Computed values

1. hexagonal lanthanum(III) oxide, Al incorporated on the La sublattice adjacent to a vacant O site, charge +1, spin 1/2, on the O site with 6 La at a mean 2.73 Å, about Cs symmetry, nucleus: La with 7 O at 2.38 to 2.70 Å, 6.15 Å from the atom with the most spin: PBEsol on HSE06 geometries (remark: the isotropic part lacks core polarization) isotropic HFCC for lanthanum-139 18.7 MHz, ¹³⁹La dipolar hyperfine term A_dip (A∥ = A_iso + 2A_dip) 0.25 MHz